Computed values

Crystal	Symmetry	Method	Remark	Formation energy from the elements [eV per atom]
ZrNi₃Ge₂Si₂	Pm	SevenNet-l3i5 (machine-learned potential)	-	-0.4
Pb₄ZnSeTe₄	I4/mmm	PBEsol	-	-0.3
Cs₃Rb₂AuSbAs	R3m	PBEsol+D3	doubtful: it includes the strain energy of another functional's geometry	-0.4
CoPtAl₆	R3m	SevenNet-0 (machine-learned potential)	-	-0.1